1. Pt4GeSi3 (Pm), -0.8% uniaxial strain along [010]: PBE longest Pt bond length in the first coordination shell 3.049 Å, average strain perpendicular to the loading direction 0.312 %